Simulation summary

Pt$_{2}$NiFe (P4/mmm, tetragonal) by PBE with spin-orbit coupling in second variation => magnetocrystalline anisotropy constant K (PBE) 2.76 MJ/m³, MAE per magnetic atom (PBE) 0.467 meV, PBE orbital magnetic moment of the most magnetic atom 0.071 Bohr magnetons
BiBa$_{2}$I (R-3m, rhombohedral) by HSE06 => calculated E$_{g}$^dir 1.60 eV, density 5.32 g/cm^3
Sr2PdCu3 (P6/mmm) by r2SCAN => bulk modulus B$_{0}$ 56 GPa
IrCo$_{3}$Lu$_{2}$ (P6$_{3}$/mmc, hexagonal) by r2SCAN => volume 15 Å³ per atom